| formula | case | theory | remark | result |
|---|---|---|---|---|
| lead in place of an palladium atom in amorphous Pd78Cu6Si16 | arithmetic mean over sites | RPBE on r2SCAN geometries | not checked against measurements; a learned potential made the glass; only 2 sites gave a value; sites were chosen for an easy hop of the host's atom | binding energy to a neighboring Pd vacancy (positive = attractive) 0.27 eV; ΔE‡ for the hop into a neighboring Pd vacancy 0.38 eV |
| gold in place of an palladium atom in amorphous Pd78Cu6Si16 | arithmetic mean over sites | RPBE on r2SCAN geometries | not checked against measurements; a learned potential made the glass; sites were chosen for an easy hop of the host's atom | binding energy to a neighboring Pd vacancy (positive = attractive) 0.09 eV |
| ruthenium in place of an palladium atom in amorphous Pd80Si20 | arithmetic mean over sites | r²SCAN | not checked against measurements; a learned potential made the glass; some hops don't start from their lowest state; some hops differ from the host atom's; only 2 sites gave a value; sites were chosen for an easy hop of the host's atom | binding energy to a neighboring Pd vacancy (positive = attractive) -0.14 eV |